Simulation summary

## Ti₁₃S₂₄ [No. 2]
DFT (r2SCAN) results
average Bader volume of Ti: 8.9 Å3
average Bader volume of S: 24.9 Å3

## TaP [No. 187]
DFT (r2SCAN) results
average Bader volume of Ta: 14.0 Å3
average Bader volume of P: 17.6 Å3